| Compound | Symmetry | Theory | Result |
|---|---|---|---|
| Sm2CrFe3 | P63/mmc | DFT-PBE | lattice constant a 5.332 Å; lattice constant c 8.201 Å |
| ordered InP0.5As0.5 | P-4m2 | SevenNet-l3i5 (machine-learned potential) | volume 28 Å³ per atom |
| Mg3Zn2Cd3S8 | Pm | DFT-r2SCAN | calculated band gap 2.4 eV |
| NbRuIrCo | Pmmm | MACE-MPA-0 (machine-learned potential) | volume 14 Å³ per atom |